First-principles data

| Compound | Space group | Functional | Remark | ΔH_mix relative to AlGaAs2 (Cm) and AlGaP2 (Cm) [meV atom⁻¹] |
|---|---|---|---|---|
| Al3As4Ga3P2 | Cm, #8 | DFT (PBE) | doubtful: it includes the strain energy of another functional's geometry | 12.79 |